Simulation summary

With r²SCAN-L, we obtain for LaScPtSi2 (I-4m2) (remark: doubtful: it includes the strain energy of another functional's geometry) an enthalpy of formation of -1.0 eV atom⁻¹.
Calculations on tetragonal CaAgMgSi2 (I-4m2) with rev-vdW-DF2 yield an enthalpy of formation of -0.4 eV atom⁻¹.
Calculations on orthorhombic TiSiO4 (Cmmm) with N12 yield an enthalpy of formation of -2.8 eV atom⁻¹.
With vdW-DF-C09, we obtain for tetragonal La3Y3Au4Zn2 (I4/mmm) (remark: doubtful: it includes the strain energy of another functional's geometry) an enthalpy of formation of -0.6 eV atom⁻¹.
With SCAN+rVV10, we obtain for ZrMnZn4 (F-43m) (remark: doubtful: it includes the strain energy of another functional's geometry) an enthalpy of formation of -0.2 eV atom⁻¹.
With DFT (r2SCAN), we obtain for L21 TiCu2Al an enthalpy of formation of -0.3 eV atom⁻¹.
With DFT (r2SCAN), we obtain for monoclinic MgCdZn2Te3Se (Cm) an enthalpy of formation of -0.7 eV atom⁻¹.
With MACE-MPA-0 (machine-learned potential), we obtain for rhombohedral BaAl2SnO6 (R-3) an enthalpy of formation of -2.7 eV atom⁻¹.
With hybrid DFT (HSE06), we obtain for cubic Hf2C (Fd-3m) (remark: doubtful: it includes the strain energy of another functional's geometry) an enthalpy of formation of -0.8 eV atom⁻¹.
Calculations on HfPtSi (Imm2) with DFT (PBEsol) yield an enthalpy of formation of -1.1 eV atom⁻¹.
With DFT (PBEsol), we obtain for trigonal Ta4Nb5 (P-3m1) an enthalpy of formation of 0.0 eV atom⁻¹.
Calculations on rhombohedral ScY2AlN4 (R-3m) with SCAN (remark: doubtful: it includes the strain energy of another functional's geometry) yield an enthalpy of formation of -1.8 eV atom⁻¹.
Calculations on AsSeBr (R3m) with r²SCAN+D3(BJ) yield an enthalpy of formation of -0.4 eV atom⁻¹.
Calculations on CsRbK2Au2Bi2 (Pm) with r²SCAN+D3(BJ)-ATM (remark: doubtful: it includes the strain energy of another functional's geometry) yield an enthalpy of formation of -0.5 eV atom⁻¹.
Calculations on NbTi3N4 (Pmmm) with DFT-LDA (remark: doubtful: it includes the strain energy of another functional's geometry) yield an enthalpy of formation of -2.2 eV atom⁻¹.
With DFT (PBEsol), we obtain for cubic ordered Rb0.25Li1.75O (P-43m) an enthalpy of formation of -1.5 eV atom⁻¹.
Calculations on Au4Zr2Se3S3 (Cm) with vdW-DF-cx (remark: doubtful: it includes the strain energy of another functional's geometry) yield an enthalpy of formation of -0.6 eV atom⁻¹.
With DFT (r2SCAN), we obtain for ZnCd3SSe2Te (Amm2) an enthalpy of formation of -0.7 eV atom⁻¹.
Calculations on trigonal Na2Ta2SeS3 (P3m1) with DFT (r2SCAN) yield an enthalpy of formation of -1.3 eV atom⁻¹.
Calculations on CsAgS (P4/nmm) with MACE-MPA-0 (machine-learned potential) yield an enthalpy of formation of -0.6 eV atom⁻¹.
Calculations on hexagonal Cu3In (P6_3/mmc) with MS-B86bl (remark: doubtful: it includes the strain energy of another functional's geometry) yield an enthalpy of formation of 0.0 eV atom⁻¹.
Calculations on Sc3In3AlGaN8 (P2/m) with MS-PBEl (remark: doubtful: it includes the strain energy of another functional's geometry) yield an enthalpy of formation of -0.6 eV atom⁻¹.
Calculations on Na2Pb2S3 (C2/m) with DFT (r2SCAN) yield an enthalpy of formation of -0.9 eV atom⁻¹.
Calculations on tetragonal YSc2Rh3 (P4/mmm) with SCAN yield an enthalpy of formation of -1.1 eV atom⁻¹.